When ordered In2.5Al0.5N2P (Cm) (+3.6% uniaxial strain along [100]) is calculated with MACE-MPA-0+D3(BJ) (machine-learned potential), the strain energy is 6.329 meV/atom and the applied uniaxial stress (σ > 0 for tension) is 3.338 GPa.
We ran SevenNet-0 (machine-learned potential) on ordered Si0.5Ge0.5 (Pm) (-0.8% uniaxial strain along [010]) and found that its strain energy is 0.381 meV/atom and its applied uniaxial stress (σ > 0 for tension) is -0.681 GPa.